alpha-PbO2-type GeO2 (Pbcn), Se substituting for O, 1 in 16; MACE-MPA-0 (machine-learned potential); substitution energy 5.97 eV
tetragonal YBiO2I2 (P4mm), neutral bismuth interstitial, vs. pure elements, 24 atoms/cell; r²SCAN+D3(BJ); formation energy 4.77 eV
hexagonal HfCuZn (P-62m), (10-10) surface, t_film = 11.7 Å; HSE12; calculated band gap 0.00 eV
OsOCl2 (Immm), F substituting for O, 1 in 9; HSE06+D3(BJ) (remark: doubtful); DOS within ~0.4 eV of EF 0.202 states/eV per atom
tetragonal Tl4InBr5 (I4/m), (110) surface, t_film = 14.6 Å; vdW-DF2 (remark: doubtful: it includes the strain energy of another functional's geometry); E_surf 0.22 J m⁻²
orthorhombic KBa2BiO5 (Immm); HSE06; calculated band gap 3.08 eV
tetragonal BaIr4Si4 (I4/m), (001) surface, t_film = 6.1 Å; PBEsol; E_surf 1.70 J m⁻²
hexagonal KCoCl3 (P63/mmc), (10-10) surface, t_film = 11.8 Å; HSE06; average distance from each atom to its closest neighbor 2.613 Å; slab thickness between the outermost nuclei 9.935 Å; shortest interatomic distance 2.424 Å
cubic YAl4Sn (F-43m); optB88-vdW; DOS within ~0.4 eV of EF 0.584 states/eV per atom
tetragonal MgIrCu2 (P4/mmm), neutral iridium-site vacancy, vs. pure elements, 32 atoms/cell; MACE-MPA-0 (machine-learned potential); formation energy 1.23 eV
trigonal La2Pt2SbP (P3m1), (11-20) surface, t_film = 6.6 Å; optB88-vdW (remark: doubtful: it includes the strain energy of another functional's geometry); E_surf 1.13 J m⁻²
KNaRu2O6 (C2/c); HSE06 (remark: not the ground state); lattice parameter along the a axis 8.146 Å; cell parameter along the b axis 13.59 Å; c-axis lattice parameter 7.016 Å